Computed values

Task: estimate the AM05 result for the (101) face of tetragonal MnAl (space group I4$_{1}$/amd, no. 141) (film thickness 13.2 Å).
Answer: magnetic moment per atom 1.37 μ_B/atom

Q: What does HSE06 hybrid DFT give for the (001) face of trirutile Cr$_{2}$TeO$_{6}$ (film thickness 4.6 Å)?
A: The magnetic moment per atom is 0.67 μ_B/atom.

Task: estimate the OFR2 result for ZrFe2Al (space group Immm).
Answer: magnetic moment per atom 0.22 μ_B/atom

Task: estimate the DFT (PBEsol) result for cubic Ti$_{2}$FeIr (space group Fm-3m, no. 225).
Answer: magnetic moment per atom 0.19 μ_B/atom